With PET-MAD-S 1.6 (machine-learned potential), we obtain for La<sub>4</sub>AgZn<sub>2</sub>Al in R-3m (remark: without LO-TO splitting) a top zone-centre optical mode of 195 cm^-1.

Calculations on Ti<sub>3</sub>InAl<sub>2</sub> in P4/mmm with PET-MAD-S 1.6 (machine-learned potential) (remark: without LO-TO splitting) yield a top zone-centre optical mode of 325 cm^-1.